Relaxed structures from a DFT study of these cases:
- a Si dangling bond (backed by three N) with As in place of the Si near the interface of Si3N4 on the polar faces of GaN
- a Si dangling bond (backed by three N) near the interface of Si3N4 on the polar faces of GaN

They can include metastable forms and reference structures, such as a clean host or a free molecule. Learned potentials proposed many of the starting structures, and made any amorphous part.

A periodic cell (AsGa75H20N146Si49), relaxed in r2SCAN:
291
Lattice="11.4786 0 0 -0.4415 11.4701 0 -0.2932 -0.2245 23.9293" pbc="T T T"
H 7.243 10.305 0.023
N 10.159 1.233 0.446
N 0.032 6.63 0.546
N 9.183 4.405 0.688
N 1.684 0.434 0.841
N 6.992 1.968 0.797
N 3.837 2.716 0.84
N 0.761 3.568 0.838
N 6.131 4.982 0.765
N 2.166 8.859 0.831
N 10.537 9.637 0.783
N 4.3 11.094 0.784
N 3.056 5.779 0.864
N 8.303 7.357 0.926
N 5.263 8.081 0.893
N 7.416 10.406 1.012
Ga 8.737 2.501 1.252
Ga 10.134 7.841 1.348
Ga 9.231 10.974 1.317
Ga 6.527 0.276 1.448
Ga 0.402 1.681 1.36
Ga 5.69 3.173 1.409
Ga 10.95 4.876 1.421
Ga 4.751 6.264 1.413
Ga 1.783 7.031 1.365
Ga 0.84 10.185 1.385
Ga 3.37 0.904 1.456
Ga 2.582 4.088 1.465
Ga 7.845 5.563 1.46
Ga 3.916 9.34 1.492
Ga 6.998 8.616 1.558
N 0.355 1.743 3.337
N 8.795 2.506 3.27
N 10.967 4.834 3.34
N 10.105 7.849 3.31
N 9.22 10.94 3.297
N 6.532 0.199 3.401
N 3.473 0.95 3.405
N 5.653 3.262 3.369
N 2.569 4.005 3.407
N 7.874 5.552 3.38
N 4.814 6.319 3.384
N 1.692 7.092 3.351
N 3.909 9.366 3.411
N 0.814 10.125 3.36
N 7.002 8.614 3.462
Ga 1.68 0.452 3.988
Ga 10.091 1.239 3.991
Ga 7.012 1.998 3.96
Ga 3.9 2.736 4.028
Ga 0.802 3.511 3.998
Ga 9.21 4.269 3.982
Ga 6.101 5.032 4.02
Ga 3.024 5.809 3.983
Ga -0.052 6.604 4.016
Ga 8.351 7.337 4.016
Ga 2.121 8.864 4.021
Ga 10.53 9.649 3.975
Ga 7.455 10.429 4.006
Ga 5.228 8.085 4.057
Ga 4.343 11.159 4.055
N 7.007 1.989 5.931
N 9.215 4.276 5.934
N 3.022 5.807 5.947
N 10.528 9.649 5.935
N 1.687 0.459 5.96
N 10.093 1.225 5.956
N 3.902 2.745 5.978
N 0.809 3.512 5.954
N 6.115 5.034 5.961
N -0.066 6.585 5.962
N 8.343 7.346 5.957
N 5.226 8.097 5.991
N 2.13 8.877 5.969
N 7.454 10.416 5.958
N 4.342 11.161 5.999
Ga 6.56 0.211 6.598
Ga 3.446 0.967 6.621
Ga 0.379 1.733 6.624
Ga 8.763 2.494 6.586
Ga 5.673 3.245 6.592
Ga 2.577 4.026 6.6
Ga 10.98 4.79 6.591
Ga 7.884 5.555 6.563
Ga 4.784 6.301 6.599
Ga 1.712 7.087 6.593
Ga 10.103 7.88 6.601
Ga 7.004 8.627 6.576
Ga 3.894 9.373 6.612
Ga 0.808 10.153 6.62
Ga 9.216 10.913 6.609
N 8.759 2.498 8.539
N 5.668 3.239 8.544
N 10.993 4.792 8.543
N 7.881 5.567 8.501
N 4.789 6.29 8.546
N 1.718 7.09 8.535
N 6.997 8.629 8.52
N 6.548 0.196 8.56
N 3.446 0.969 8.577
N 0.39 1.729 8.597
N 2.578 4.021 8.558
N 10.11 7.906 8.55
N 3.893 9.359 8.551
N 0.817 10.15 8.592
N 9.215 10.911 8.57
Ga 9.206 4.302 9.128
Ga -0.053 6.603 9.138
Ga 8.335 7.356 9.121
Ga 5.235 8.084 9.141
Ga 10.087 1.229 9.195
Ga 6.994 1.98 9.188
Ga 3.898 2.752 9.217
Ga 0.835 3.516 9.242
Ga 6.129 5.019 9.157
Ga 3.014 5.802 9.199
Ga 2.135 8.861 9.222
Ga 7.444 10.399 9.188
Ga 4.319 11.143 9.176
Ga 1.708 0.444 9.284
Ga 10.547 9.682 9.284
N 8.346 7.378 11.036
N 10.065 1.244 11.136
N 9.2 4.342 11.052
N 6.143 4.986 11.108
N 3.008 5.803 11.144
N -0.057 6.637 11.057
N 5.247 8.048 11.077
N 4.278 11.095 11.113
N 6.995 1.962 11.157
N 3.897 2.758 11.172
N 0.83 3.528 11.239
N 2.148 8.835 11.179
N 7.431 10.395 11.156
N 1.719 0.429 11.266
N 10.556 9.744 11.317
Ga 6.477 0.156 11.716
Ga 8.775 2.565 11.697
Ga 10.963 4.869 11.65
Ga 7.873 5.624 11.715
Ga 4.799 6.253 11.706
Ga 10.094 7.899 11.732
Ga 7 8.588 11.704
Ga 5.669 3.219 11.775
Ga 1.679 7.052 11.815
Ga 3.934 9.284 11.751
Ga 3.491 0.966 11.865
Ga 0.353 1.712 11.853
Ga 2.606 4.054 11.925
Ga 9.128 11.001 11.867
Ga 0.931 10.105 12.011
H 3.765 1.119 13.445
H 0.21 1.519 13.39
N 6.104 -0.011 13.548
N 8.948 2.948 13.55
N 10.798 5.199 13.582
N 8.086 5.774 13.632
N 5.017 6.101 13.602
N 10 7.819 13.63
N 6.987 8.281 13.594
N 1.408 7.124 13.737
N 4.062 8.679 13.745
N 2.956 4.274 13.799
N 9.027 -0.012 13.932
N 5.582 3.131 13.865
H -0.009 4.534 14
N 1.569 9.811 13.96
H 6.555 3.378 14.086
Si 9.156 4.57 14.077
Si 8.403 7.417 14.149
H 4.267 9.617 14.125
Si 5.499 7.608 14.197
Si -0.212 6.835 14.261
H 0.456 2.654 14.447
Si 4.561 4.646 14.356
Si 2.387 8.332 14.482
H 9.326 10.96 14.481
Si 5.599 1.322 14.575
Si 6.961 11.166 14.618
Si 8.837 1.708 14.707
N 0.557 3.394 15.147
N 7.258 1.367 15.277
Si 2.179 3.902 15.267
Si 0.895 10.592 15.253
N 1.52 0.8 15.506
N 9.214 4.327 15.745
N 10.67 10.638 15.678
N 3.369 2.731 15.847
N 4.657 0.451 15.904
N 10.098 1.831 15.906
N 5.697 7.642 15.909
N 8.47 7.852 15.859
N 6.592 10.168 15.93
N -0.377 6.787 16.011
N 4.713 4.825 16.088
Si 10.621 3.452 16.167
N 2.807 8.036 16.171
Si -0.103 0.798 16.282
Si 3.02 1.17 16.28
H 9.093 5.135 16.341
N 1.956 5.25 16.399
Si 7.039 8.583 16.447
Si 9.817 7.585 16.889
Si 4.378 7.921 16.904
N 1.29 10.022 16.896
Si 5.272 10.859 16.922
Si 4.539 3.333 16.981
H 6.424 2.053 17.067
Si 3.452 5.387 17.204
Si 0.503 5.745 17.155
Si -0.362 10.193 17.3
N 4.249 9.571 17.533
N 11.08 4.196 17.61
Si 2.511 9.161 17.604
N 5.698 2.355 17.722
N 2.593 1.345 17.928
N 10.303 8.909 17.938
N -0.146 0.31 18.005
N 9.415 6.409 18.067
N 4.07 6.69 18.104
N 6.854 0.115 18.176
N 3.498 3.994 18.198
N 7.083 8.761 18.161
H 2.048 0.604 18.342
H 8.753 2.126 18.624
As 7.727 5.965 18.56
N 0.588 6.732 18.596
Si 2.671 2.725 18.937
Si 7.37 10.354 18.886
Si 10.061 3.877 19.043
N 9.638 2.196 19.121
Si 5.915 1.269 19.156
N 8.348 4.401 19.317
N 2.1 8.841 19.336
Si 10.36 0.676 19.422
Si 10.541 6.487 19.377
N 8.978 10.662 19.505
Si 10.105 9.283 19.643
Si 6.499 8.121 19.74
Si 4.272 6.277 19.83
Si 1.592 7.26 19.942
N 4.974 -0.069 19.954
N 1.295 3.021 19.964
N 3.808 2.295 20.126
N 10.917 4.958 20.08
N 5.425 4.896 20.167
N 2.559 5.856 20.271
N 7.475 6.848 20.275
N 9.882 7.755 20.305
N 4.883 7.926 20.277
N 6.635 9.755 20.323
N 6.398 2.469 20.375
Si 7.117 4.036 20.441
N 2.137 0.312 20.509
Si 1.119 4.646 20.613
N -0.035 9.877 20.6
Si 1.713 10.056 20.586
Si 3.771 0.734 20.799
Si 4.895 3.361 20.758
Si 4.776 9.734 20.807
N 10.985 0.931 21.137
Si 1.127 1.593 21.055
H -0.396 10.689 21.117
Si 8.686 7.356 21.466
H 0.152 8.226 21.522
N 0.694 7.363 21.563
N 3.132 9.874 21.68
Si 7.258 10.088 21.922
N 8.362 0.279 22.152
N 7.365 4.296 22.178
N 0.772 4.826 22.323
N 8.204 8.737 22.319
N 4.516 3.635 22.416
N 9.547 6.02 22.367
N 5.526 10.142 22.41
H 7.561 0.819 22.503
N 4.074 0.936 22.475
Si 9.802 1.255 22.503
N 1.673 2.297 22.538
N 10.12 3.029 22.524
H 5.495 6.118 22.564
Si -0.165 6.234 22.653
Si 8.97 4.393 22.84
Si 5.787 4.721 22.945
Si 3.426 2.404 23.048
Si 0.379 3.349 23.045
Si 4.047 10.825 22.963
H 1.931 8.633 23.738
H 10.172 9.396 23.691
H 7.957 7.287 23.845
H 5.009 7.912 23.803

A periodic cell (AsGa75H20N146Si49, charge -1, net moment 1 μB), relaxed in r2SCAN:
291
Lattice="11.4786 0 0 -0.4415 11.4701 0 -0.2932 -0.2245 23.9293" pbc="T T T"
H 7.279 10.257 0.025
N 10.157 1.223 0.426
N 0.057 6.629 0.574
N 9.187 4.41 0.704
N 1.691 0.429 0.843
N 6.992 1.979 0.844
N 3.852 2.72 0.809
N 0.768 3.566 0.829
N 6.131 4.99 0.818
N 2.178 8.854 0.835
N 10.549 9.63 0.798
N 4.307 11.088 0.772
N 3.069 5.776 0.875
N 5.271 8.082 0.909
N 8.307 7.35 0.957
N 7.421 10.402 1.015
Ga 8.744 2.491 1.234
Ga 0.403 1.675 1.334
Ga 9.236 10.967 1.309
Ga 6.531 0.272 1.42
Ga 3.384 0.909 1.423
Ga 5.685 3.175 1.415
Ga 2.593 4.075 1.445
Ga 10.963 4.872 1.422
Ga 4.758 6.269 1.434
Ga 1.799 7.029 1.377
Ga 10.148 7.836 1.356
Ga 0.849 10.179 1.377
Ga 7.849 5.552 1.487
Ga 3.924 9.347 1.492
Ga 7.002 8.618 1.57
N 0.359 1.738 3.325
N 8.806 2.503 3.271
N 10.974 4.829 3.345
N 10.111 7.842 3.321
N 9.224 10.936 3.297
N 6.537 0.191 3.392
N 3.479 0.949 3.389
N 5.652 3.261 3.382
N 2.575 3.998 3.398
N 7.881 5.545 3.405
N 4.817 6.318 3.403
N 1.701 7.088 3.362
N 3.914 9.364 3.415
N 0.821 10.119 3.359
N 7.007 8.61 3.474
Ga 7.017 1.991 3.94
Ga 1.688 0.45 3.968
Ga 10.097 1.235 3.984
Ga 3.902 2.729 4.024
Ga 0.81 3.502 3.988
Ga 9.219 4.259 3.985
Ga 6.103 5.026 4.027
Ga 3.028 5.799 3.983
Ga -0.045 6.598 4.017
Ga 8.357 7.333 4.024
Ga 2.127 8.862 4.021
Ga 10.536 9.646 3.97
Ga 7.459 10.429 4.001
Ga 4.348 11.161 4.045
Ga 5.231 8.085 4.062
N 7.011 1.982 5.924
N 0.814 3.503 5.948
N 9.22 4.268 5.938
N 3.024 5.797 5.95
N 10.532 9.643 5.933
N 1.692 0.452 5.95
N 10.098 1.218 5.953
N 3.903 2.736 5.977
N 6.117 5.027 5.969
N -0.061 6.577 5.965
N 8.347 7.34 5.965
N 5.228 8.092 5.997
N 2.134 8.871 5.97
N 7.457 10.411 5.957
N 4.345 11.157 5.994
Ga 6.562 0.205 6.592
Ga 3.448 0.96 6.618
Ga 0.384 1.724 6.616
Ga 8.765 2.484 6.58
Ga 5.676 3.235 6.587
Ga 2.58 4.016 6.598
Ga 10.986 4.781 6.587
Ga 7.888 5.546 6.562
Ga 4.786 6.294 6.599
Ga 1.718 7.081 6.591
Ga 10.108 7.875 6.598
Ga 7.006 8.623 6.575
Ga 3.897 9.37 6.61
Ga 0.812 10.148 6.614
Ga 9.219 10.906 6.605
N 8.76 2.487 8.535
N 5.668 3.228 8.54
N 10.998 4.781 8.539
N 7.882 5.557 8.499
N 4.79 6.28 8.546
N 1.724 7.083 8.533
N 10.113 7.899 8.546
N 6.997 8.621 8.519
N 3.893 9.352 8.549
N 6.548 0.186 8.555
N 3.447 0.96 8.575
N 0.392 1.719 8.59
N 2.581 4.011 8.556
N 0.819 10.142 8.586
N 9.216 10.9 8.566
Ga 9.209 4.292 9.12
Ga -0.049 6.594 9.129
Ga 8.337 7.348 9.113
Ga 5.234 8.075 9.137
Ga 10.09 1.217 9.19
Ga 6.992 1.969 9.185
Ga 3.9 2.742 9.22
Ga 0.839 3.503 9.237
Ga 6.13 5.007 9.154
Ga 3.016 5.791 9.199
Ga 2.136 8.855 9.221
Ga 7.444 10.392 9.186
Ga 4.321 11.135 9.177
Ga 1.708 0.434 9.281
Ga 10.549 9.674 9.282
N 9.204 4.329 11.043
N -0.053 6.627 11.044
N 8.347 7.369 11.024
N 10.066 1.227 11.129
N 6.143 4.972 11.104
N 3.007 5.789 11.143
N 5.243 8.036 11.07
N 4.279 11.085 11.111
N 6.99 1.948 11.15
N 3.897 2.748 11.174
N 0.835 3.513 11.231
N 2.147 8.828 11.177
N 7.428 10.385 11.154
N 1.715 0.416 11.258
N 10.556 9.733 11.312
Ga 10.973 4.857 11.634
Ga 6.475 0.145 11.724
Ga 8.773 2.548 11.68
Ga 7.873 5.614 11.701
Ga 4.8 6.24 11.705
Ga 10.096 7.886 11.721
Ga 6.996 8.574 11.694
Ga 5.669 3.205 11.782
Ga 1.68 7.044 11.809
Ga 3.934 9.274 11.754
Ga 3.485 0.953 11.869
Ga 0.352 1.699 11.85
Ga 2.605 4.042 11.936
Ga 9.127 10.986 11.872
Ga 0.93 10.096 12.018
H 3.715 1.09 13.441
H 0.215 1.51 13.388
N 8.942 2.923 13.526
N 6.103 -0.023 13.555
N 10.819 5.182 13.56
N 8.099 5.758 13.61
N 5.014 6.084 13.597
N 10.003 7.802 13.614
N 6.98 8.256 13.574
N 1.408 7.121 13.723
N 4.06 8.67 13.741
N 2.944 4.264 13.813
N 9.033 -0.039 13.926
N 5.58 3.114 13.869
H 0.004 4.519 13.995
Si 9.175 4.547 14.031
N 1.559 9.811 13.965
H 6.551 3.369 14.089
Si 8.403 7.406 14.132
H 4.269 9.605 14.127
Si 5.497 7.592 14.195
Si -0.208 6.823 14.252
Si 4.553 4.633 14.363
H 0.462 2.644 14.472
Si 2.379 8.33 14.48
H 9.335 10.945 14.482
Si 5.616 1.308 14.603
Si 6.965 11.139 14.625
Si 8.843 1.688 14.694
N 0.561 3.384 15.17
N 7.274 1.344 15.275
Si 2.18 3.891 15.295
Si 0.905 10.602 15.269
N 1.538 0.808 15.527
N 9.249 4.327 15.691
N 10.68 10.655 15.686
N 8.47 7.86 15.828
N 4.66 0.437 15.907
N 10.098 1.827 15.881
N 3.384 2.734 15.866
N 5.693 7.618 15.906
N 6.586 10.128 15.922
N -0.378 6.784 15.995
N 4.708 4.826 16.085
Si 10.612 3.44 16.179
H 9.196 5.18 16.224
N 2.785 8.028 16.158
Si -0.096 0.817 16.281
Si 3.035 1.177 16.316
N 1.927 5.226 16.44
Si 7.038 8.551 16.466
Si 9.821 7.61 16.867
Si 4.361 7.904 16.891
N 1.291 10.039 16.912
Si 5.269 10.827 16.922
Si 4.573 3.329 16.999
H 6.489 2.078 17.104
Si 3.441 5.373 17.209
Si 0.457 5.735 17.183
Si -0.363 10.228 17.32
N 4.239 9.545 17.509
N 11.009 4.188 17.637
Si 2.504 9.152 17.609
N 5.718 2.333 17.726
N 10.3 8.93 17.929
N -0.16 0.367 18.006
N 2.63 1.375 17.964
As 7.688 5.587 17.958
N 9.326 6.444 18.002
N 4.038 6.69 18.086
N 6.843 0.03 18.154
N 3.551 4.01 18.218
N 7.116 8.689 18.188
H 2.101 0.634 18.399
N 0.481 6.738 18.612
Si 7.373 10.3 18.888
Si 2.753 2.751 18.999
Si 9.959 3.894 19.086
Si 5.967 1.185 19.166
N 9.524 2.23 19.171
N 2.08 8.832 19.327
Si 10.318 0.721 19.416
N 8.295 4.568 19.396
Si 10.396 6.472 19.37
H 8.557 2.24 19.541
N 8.978 10.679 19.478
Si 10.095 9.304 19.638
Si 4.222 6.281 19.813
Si 6.544 8.034 19.781
N 4.93 -0.17 19.913
Si 1.519 7.271 19.928
N 1.331 3.04 19.965
N 10.864 4.968 20.099
N 3.905 2.348 20.172
N 5.447 4.973 20.204
N 2.502 5.873 20.233
N 4.877 7.905 20.234
N 9.787 7.783 20.29
N 6.675 9.698 20.344
N 6.532 2.187 20.403
N 2.17 0.328 20.508
Si 1.093 4.658 20.591
Si 7.162 5.183 20.58
N -0.029 9.891 20.581
Si 1.73 10.065 20.586
Si 5.245 3.242 20.737
N 7.372 6.884 20.746
Si 3.821 0.758 20.767
Si 4.774 9.69 20.792
Si 1.146 1.603 21.048
N 10.997 0.953 21.136
H -0.396 10.702 21.1
H 0.134 8.262 21.54
N 0.665 7.39 21.567
Si 8.734 7.5 21.62
H 7.588 1.027 21.724
N 3.122 9.813 21.7
Si 7.279 10.175 21.926
N 8.337 0.382 22.058
N 7.356 4.518 22.218
N 0.775 4.843 22.315
N 4.686 3.545 22.406
N 9.58 6.095 22.435
N 8.365 8.953 22.408
N 5.532 10.122 22.397
N 4.076 0.9 22.461
Si 9.781 1.291 22.476
N 1.696 2.313 22.532
N 10.11 3.065 22.53
H 5.334 6.114 22.657
Si -0.14 6.255 22.668
Si 8.973 4.45 22.861
Si 4.045 10.796 22.939
Si 3.49 2.405 22.996
Si 0.393 3.359 23.03
Si 5.764 4.74 22.999
H 1.95 8.629 23.742
H 10.134 9.392 23.707
H 5.014 7.907 23.818
H 7.947 7.232 23.875
